Simulation summary

DFT-r2SCAN gives substitutional O at the N site in an amorphous HfO2 stack between TiN(001) electrodes with 5.2 extra O/nm² (in the electrode's outer plane at interface 1, at a site bonded to 1 Hf + 5 Ti, 8.6×10¹³ per cm²) (remark: one site in one model; not checked against measurements) a defect formation energy, EF set by the metal electrode, μ from the total energies of the O2 and N2 molecules of -2.39 eV. DFT-r2SCAN gives an oxygen vacancy in a TaN(001)/a-HfO2/TaN(001) electrode stack (7.2 Å from the electrode's outer plane at interface 2, in the amorphous HfO2, at a site bonded to 3 Hf, 8.0×10¹³ per cm²) (remark: one site in one model; not checked against measurements) an E_f at the electrode's EF (O2 molecule reference) of 6.02 eV, a scavenging energy for moving this site's O to an interstitial site inside the electrode (negative = favourable) of 4.99 eV, an oxygen scavenging energy of this site, with the O filling an existing N vacancy of the electrode (negative = favorable) of 4.10 eV and a ΔE(O: this site → nearer interface), negative if favorable of 1.81 eV. LAK gives V_O defect in a stack of a-ZrO2 sandwiched between TiN(001) electrodes, with added O at an areal density of 5.2 nm⁻² (7.8 Å from the electrode's outer plane at interface 1, in the amorphous ZrO2, at a site bonded to 3 Zr, 8.6×10¹³ per cm²) (remark: one site in one model; the defect moves or rebonds away from this site; includes another atom's leaving its site; includes a wider rearrangement of the stack; a lone defect's would differ; not checked against measurements) an E_f at the electrode's EF (O2 molecule reference) of 2.76 eV, an energy of O uptake by the electrode from this site onto an interior N site, the N relocating towards or into the interface (negative when downhill) of 2.80 eV, an oxygen scavenging energy of this site, with the O filling an existing N vacancy of the electrode (negative = favorable) of -1.86 eV and a ΔE(O: this site → nearer interface), negative if favorable of 1.78 eV. LAK gives interstitial H in a stack of monoclinic HfO2(010) between Mo(110) electrodes with 5.6 more O per nm² (10.4 Å from the electrode's outer plane at interface 2, in the monoclinic HfO2, 9.4×10¹³ per cm²) (remark: one site in one model; only one void was searched; not checked against measurements) an E_f at the electrode's EF (H2 molecule reference) of 1.50 eV. LAK predicts that Nb on Si's site in a stack of amorphous SiO2 between Ru(0001) electrodes with 1.1 more O per nm² (2.5 Å from the electrode's outer plane at interface 1, at a site bonded to 4 O, 10.5×10¹³ per cm²) (remark: one site in one model; not checked against measurements) has a formation energy at the electrode's Fermi level (against bcc Nb and Si) of -0.02 eV.